Calculated properties

[hybrid DFT (HSE06)] PdCu₄Zn₅, (110) surface slab, t ≈ 8 Å, outermost Zn atoms replaced with Cd: work function φ = 4.29 eV